Calculations on HfVN₂F₂ (Pm) with DFT-PBEsol yield a lattice parameter along the a axis of 4.774 Å, a length of lattice vector b of 3.179 Å, a c-axis lattice parameter of 4.810 Å, a density ρ of 6.721 g/cc, an average nearest-neighbour interatomic distance of 1.971 Å and a β (conventional cell) of 90.27 deg.
With PET-OMat-S (machine-learned potential), we obtain for In2AlAsSb2 (P3m1) (remark: without LO-TO splitting) a highest optical phonon frequency at Γ of 300 1/cm.
Calculations on In₂Al₂AsSb₃ (Imm2) (at 2 GPa) with DFT-PBE yield an atomic volume of 24.6 Å³/atom.
Calculations on Li₄MnVO₆ (C2/c) with PBE+U yield a theoretical k-mesh bandgap (can be wider than the actual bandgap, values under 0.1 eV given as 0) of 1.37 eV.
With PBE+U, we obtain for Rb₂Cr₂Ni₂O₇ (P-31m) an atomic volume of 13.1 Å³/atom.
With MACE-MPA-0 (machine-learned potential), we obtain for Ag2TaNbO6 (P4/m) a lowest zone-centre optic mode frequency (negative when imaginary) of -159.6 1/cm.
As measured, unstrained AlP (zincblende, F-43m) has a band gap of 2.41 eV (300 K, indirect). With GW (G₀W₀@PBE), we obtain for zinc-blende aluminum monophosphide ([110] axis strained uniaxially by -4.5%) a theoretical electronic band gap of 1.89 eV.
Calculations on Ta2WMo2 (I4mm) (-1.5% biaxial strain in the (001) plane) with EAM (force field) yield an E(ε) − E(0) of 8.285 meV atom⁻¹ and a mean in-plane normal stress in the tension-positive convention of -5.353 GPa.
Calculations on CuCrS₂ (copper chromium disulfide) (R3m) (biaxially strained by +1% in the (0001) plane) with DFT-PBEsol yield a net magnetization of 0.75 μB per atom.
With DFT-PBEsol, we obtain for Fe₆CoNi (P4/mmm) a net magnetization of 2.17 μB per atom.
With r²SCAN+rVV10, we obtain for ScPb₂SbO₆ (P4/mmm) (biaxially strained by +2.4% in the (100) plane) an effective mass of electrons of 0.30 m0.
Calculations on Cr₃TaNb₂C₆ (P-6) with DFT-PBEsol yield a density ρ of 7.771 g/cc, an average nearest-neighbour interatomic distance of 1.969 Å, a lattice parameter along the a axis of 5.076 Å, a c-axis lattice parameter of 5.697 Å and a mean radius of the first coordination shell around the chromium site of 1.974 Å.
With MACE-MPA-0 (machine-learned potential), we obtain for FePtNi₆ (P4/mmm) an atomic volume of 11.7 Å³/atom.
With DFT-PBEsol, we obtain for TlAl (Cmmm) a heat of formation of 0.28 eV atom⁻¹.
Calculations on Ti₂GaB (P6₃/mmc) with DFT-r2SCAN yield a density of states N(E) averaged over approximately EF ± 0.2 eV of 0.571 states/eV per atom.
Calculations on Sn₃GeO₈ (I-42m) with DFT-PBEsol yield an atomic volume of 11.1 Å³/atom.
Calculations on In₂Ga₃Al₃N₈ (Pm) (biaxially strained by -1% in the (100) plane) with DFT (LDA) yield a hole effective mass (harmonic mean over directions) of 0.554 m0.
Calculations on a 2D sheet of H₂FeO₂ with DFT-PBEsol yield a lowest zone-centre optic mode frequency (negative when imaginary) of 231.9 1/cm.
Calculations on SnGe2Se3 (Cm) (+1.5% shear strain between [001] and [010]) with LAK yield a theoretical electronic band gap of 0.29 eV.
Calculations on ScZnAuC2 (P-4m2) with DFT-PBE yield a density of states N(E) averaged over approximately EF ± 0.2 eV of 0.654 states/eV per atom.
Calculations on IrCo₃GeSi₃ (R3) (at 7.5 GPa) with DFT-PBEsol yield an atomic volume of 11.3 Å³/atom.
Calculations on Bi₃Sb (Pm) (uniaxial ε_[001] = +2.25%, ε⊥ = 0) with HSEsol yield a theoretical electronic band gap of 0.00 eV.
Calculations on Cu₂SeTe (P-6m2) with DFT (LDA) yield an atomic volume of 18.1 Å³/atom.
In the lab, Si0.5Ge0.5 (alloy, amorphous) shows an optical gap of 1.45 eV (film, hydrogenated a-Si,Ge:H, about 50 at.% Ge, glow discharge, Tauc plot). Calculations on wurtzite SiGe (P6₃mc) ([11-20] axis strained uniaxially by +2.4%) with DFT-HSE06 (remark: doubtful: the step to a band edge, which was taken from another method's bands, may not hold here) yield a theoretical electronic band gap of 0.66 eV.
Calculations on rutile WO2 (P42/mnm) with LAK yield a density of states N(E) averaged over approximately EF ± 0.2 eV of 0.223 states/eV per atom.
Calculations on α-Si3N4 (P31c) (+2.4% biaxial strain in the (0001) plane) with GFN1-xTB (tight binding) (remark: doubtful) yield a hole effective mass (harmonic mean over directions) of 2.565 m0.
With optB88-vdW, we obtain for Ti₂Nb₃CN₄ (Immm) (biaxially strained by +1.2% in the (010) plane) a theoretical electronic band gap of 0.00 eV.
Calculations on Li₂SbAsO₆ (R-3) (ordered R-3 structure with 100% unlike-atom pairs) with SevenNet-l3i5 (machine-learned potential) yield an ω_max(Γ) of the simulation cell of 690.4 1/cm and a ΔE vs. R3 order of 0.126 meV atom⁻¹.
With SevenNet-0 (machine-learned potential), we obtain for ZrVN2 (P-6m2) a B0 of 271 GPa.
With DFT (LDA), we obtain for TiHf₂NbO₈ (Cmm2) a net magnetization of 0.07 μB per atom.
Calculations on LaLuAl₂O₆ (I-42m) (biaxially strained by +0.75% in the (001) plane) with AM05 yield a theoretical electronic band gap of 3.87 eV.
With r²SCAN+rVV10, we obtain for VWN2Se2 (P4/mmm) (-3% biaxial strain in the (001) plane) a net magnetization of 0.28 μB per atom.